First-principles data

1. Nb15MoO40F (C2): HSE06 hybrid DFT theoretical bandgap 3.3 eV
2. Zr3NbPd12 (P4/mmm): r2SCAN meta-GGA shortest Nb–Pd bond length 2.80 Å, minimum Pd–Pd interatomic distance 2.80 Å, shortest Zr–Pd bond length 2.81 Å
3. Fe5Rh6Zn (Immm): r2SCAN meta-GGA g(EF) 0.54 per eV per atom
4. Na2TiS3 (C2/m): r²SCAN shifted to the HSE06 gap theoretical E_onset − Eg 0.25 eV, direct optical absorption onset E_onset at 10 μm⁻¹ 2.38 eV, α at 589 nm (direct transitions only) 0.00 per μm, ideal solar cell efficiency for a 0.5 μm thick absorber with direct absorption only 14.3 %
5. Na2AuSb2 (C2/m): r²SCAN+rVV10 ε′(633 nm) 9.6, imaginary permittivity ε″ at 633 nm 11
6. Ta4Rh5Zn (P4/mmm): r2SCAN meta-GGA Ta 5d PDOS per atom integrated over occupied states 3.9, EF-referenced center of mass of the occupied Ta 5d partial DOS -2.74 eV, Rh 4d PDOS per atom integrated over occupied states 8.3, EF-referenced center of mass of the occupied Rh 4d partial DOS -3.06 eV, Zn 3d PDOS per atom integrated over occupied states 10, EF-referenced center of mass of the occupied Zn 3d partial DOS -7.08 eV
7. Au5In4Sn (I4/m): r2SCAN meta-GGA absorption cross section per particle volume (C_abs/V) for a small sphere immersed in water, 400 to 700 nm 6.6 μm²/μm³, absorption cross section per particle volume (C_abs/V) for a small sphere immersed in water, 700 to 1350 nm 2.0 μm²/μm³
8. CuUO4 (P21/c): HSE06 hybrid DFT theoretical bandgap 3.2 eV